Simulation summary

According to LDA on r²SCAN+rVV10 geometries, a shorted capacitor of polar (Pca21) Hf0.5Zr0.5O2 (001) between Nb(110) electrodes (8 cation planes thick, ordered alloy, bcc Nb strained to fit the film, abrupt single-domain model, polarization counted from cubic fluorite) (remark: not checked against measurements) has an out-of-plane electric field in the film (negative if it opposes the polarization) of -0.1 MV/cm. At the LDA on r²SCAN+rVV10 geometries level, an orthorhombic (Pca2_1) Hf0.5Zr0.5O2(001) ferroelectric capacitor with Mo(110) electrodes at zero bias (8 cation planes thick, ordered alloy, bcc Mo strained to fit the film, abrupt single-domain model, polarization counted from cubic fluorite, with 1 O removed for each outermost cation at its top interface, polarized away from the top interface) (remark: not checked against measurements) shows an out-of-plane electric field in the film (negative if it opposes the polarization) of 1.7 MV/cm. According to LDA on r²SCAN+rVV10 geometries, a shorted capacitor of polar (Pca21) HfO2 (001) between Mo(110) electrodes (8 cation planes thick, bcc Mo strained to fit the film, abrupt single-domain model, polarization counted from cubic fluorite, with 1/2 O removed for each outermost cation at its top interface, polarized toward the top interface) (remark: not checked against measurements) has an out-of-plane electric field in the film (negative if it opposes the polarization) of -3.7 MV/cm. According to r²SCAN+rVV10, the short-circuited Ir/o-Hf0.5Zr0.5O2/Ir heterostructure (polar Pca2_1 phase, all layers (001)-oriented) (monodomain ordered-alloy ferroelectric 8 cation layers thick, fcc Ir constrained to its in-plane lattice, abrupt interfaces, polarization with respect to Fm-3m fluorite) (remark: not checked against measurements; the electrode is strained by up to 7.4%; an electrode reconstructed) has an out-of-plane electric field in the film (negative if it opposes the polarization) of 4.7 MV/cm. At the PBEsol on r²SCAN+rVV10 geometries level, an orthorhombic (Pca2_1) Hf0.5Zr0.5O2(001) ferroelectric capacitor with W(110) electrodes at zero bias (thickness 8 cation layers, ordered alloy, bcc-W strained to the film's in-plane lattice, single domain, abrupt interfaces, cubic fluorite as the polarization reference, top interface enriched by 1/2 N per outermost cation, polarization pointing down) (remark: not checked against measurements) shows an out-of-plane electric field in the film (negative if it opposes the polarization) of 1.7 MV/cm. At the LDA on r²SCAN+rVV10 geometries level, a shorted capacitor of polar (Pca21) Hf0.5Zr0.5O2 (001) between Re(0001) electrodes (8 cation planes thick, ordered alloy, hcp Re strained to fit the film, abrupt single-domain model, polarization counted from cubic fluorite) (remark: not checked against measurements; the electrode is strained by up to 5.5%) shows an out-of-plane electric field in the film (negative if it opposes the polarization) of 4.7 MV/cm. According to r²SCAN+rVV10, a shorted capacitor of wurtzite Al0.67Sc0.33N (0001) between Mo(110) electrodes (8 cation planes thick, ordered alloy with zigzag chains of the rarer cation, bcc Mo strained to fit the film, single domain, with In in place of all the outermost cations at its top interface, polarized toward the top interface) (remark: not checked against measurements; an interface reacted) has an out-of-plane electric field in the film (negative if it opposes the polarization) of 1.3 MV/cm. According to RPBE on r²SCAN+rVV10 geometries, a shorted capacitor of polar (Pca21) Hf0.5Zr0.5O2 (001) between Ti-ended TiN(111) electrodes (8 cation planes thick, ordered alloy, rock-salt TiN strained to fit the film, abrupt single-domain model, polarization counted from cubic fluorite, with 1 O added for each outermost cation at its top interface, polarized away from the top interface) (remark: not checked against measurements; the film became distorted at an interface) has an out-of-plane electric field in the film (negative if it opposes the polarization) of -6.1 MV/cm.